formula  symmetry  observed  method  remark  E_f [eV per atom]
rubidium magnesium hydride Rb2MgH4  I4/mmm  -  RPA@r2SCAN  -  -0.34
intermetallic PbAu2ZnGa  P3m1  -  PBEsol+D3(BJ)  doubtful: it includes the strain energy of another functional's geometry  -0.02
indium aluminum gallium antimonide In3Al2GaSb6  P31m  -  PET-MAD-S 1.6 (machine-learned potential)  -  -0.22
C15 Ni2La  -  Ni2La (phase not stated): formation enthalpy -59.9 kJ/mol  DFT (PBEsol)  -  -0.33
barium silver tin oxide BaAg2SnO4  I222  -  SevenNet-0 (machine-learned potential)  -  -1.31
NaLi4NBr2  R-3m  -  DFT-LDA  doubtful: it includes the strain energy of another functional's geometry  -1.18
LuKPo2  P6_3/mmc  -  r2SCAN meta-GGA  -  -1.30
Al2CO  P-4m2  -  MS2  doubtful: it includes the strain energy of another functional's geometry  -1.30
ordered PtSi0.25Ge0.75  Cm  -  DFT (PBEsol)  -  -0.37
FePt5  Cmmm  -  SOGGA  -  -0.14
CaCs2BrClI2  Immm  -  r2SCAN meta-GGA  -  -2.23
Co4SbAs3S4  P1  -  r2SCAN meta-GGA  -  -0.45
trititanium tetranitride  C2/m  -  DFT (PBEsol)  -  -1.58
intermetallic Ag2ZnIn  I-4m2  -  HSE06 hybrid DFT  doubtful: it includes the strain energy of another functional's geometry  -0.02
ordered ZnGe0.5Si0.5Sb2  I-4  -  MACE-MPA-0 (machine-learned potential)  -  0.02
cesium lithium cadmium telluride CsLiCdTe2  I-4m2  -  r2SCAN meta-GGA  -  -1.08
intermetallic AgZnIn2  Amm2  -  HSE06 hybrid DFT  doubtful: it includes the strain energy of another functional's geometry  0.02
Ti3TaC2N2  I4/mmm  -  rev-vdW-DF2  -  -1.39
A15 AuZr3  Pm-3n  -  DFT-LDA  doubtful: it includes the strain energy of another functional's geometry  -0.39
potassium sodium silver antimonide K2NaAg3Sb2  R-3m  -  r2SCAN-L  -  -0.34
Pb6S2SeTe3  C2/m  -  PET-MAD-S 1.6 (machine-learned potential)  -  -0.59
sodium aluminum selenide NaAlSe2  C2  -  DFT-LDA  -  -0.95
Cs2NaTaSe4  I-42m  -  MACE-MPA-0+D3(BJ) (machine-learned potential)  -  -1.10
MoRu3  Pmm2  -  MACE-MPA-0 (machine-learned potential)  -  -0.02
SnS  P3m1  SnS (Pnma): formation enthalpy -100 kJ/mol (298 K)  optB88-vdW  doubtful: it relaxed to a cell whose proportions differ from the given one's by over 8%  -0.63
KCuH2  C2/m  -  PET-OMAD-S (machine-learned potential)  -  -0.19
TlSiP  R3m  -  optB88-vdW  doubtful: it includes the strain energy of another functional's geometry  0.24
AlZnAsS  R3m  -  WC  -  -0.64
intermetallic TiTa  P4/mmm  -  r2SCAN meta-GGA  -  0.14
ZrTiOSe  P-6m2  -  DFT (PBEsol)  -  -1.78
CuPSe  Pnma  -  AM05  -  -0.04
intermetallic Sr2CaCu  P4mm  -  PBEsol+D3(BJ)  doubtful: it includes the strain energy of another functional's geometry  0.09